At the DFT-PBEsol level, YSc3Ag4 (Im-3m) shows a DOS near EF (about ±0.4 eV) of 0.969 states/eV per atom, an arithmetic mean of the Voigt and Reuss shear moduli of 32.22 GPa, a Hill-averaged Young's modulus of 85.99 GPa, a max. Γ phonon freq. (computed cell) of 195.6 1/cm, a formation energy referenced to the Pm-3m phases of YAg and ScAg of 17.92 meV/atom and a Poisson's ratio (Voigt–Reuss–Hill average) of 0.334. According to DFT-r2SCAN, ordered PbGe0.5Sn0.5 (P3m1) (-0.8% equibiaxial strain in (0001)) has a computed band-gap energy of 0.00 eV. According to DFT-r2SCAN, LaFeCo2 (R-3m) has a DOS near EF (about ±0.2 eV) of 0.767 states/eV per atom, a mean Fermi velocity ⟨vF⟩ of 2.966 10⁵ m/s, a spin polarization around the Fermi energy of -40.80 % and a highest spin moment of any atom of 2.694 μ_B. According to WC, Y4Sc (I4/m) (on the lattice of La4Sc) has a DOS near EF (about ±0.2 eV) of 1.999 states/eV per atom.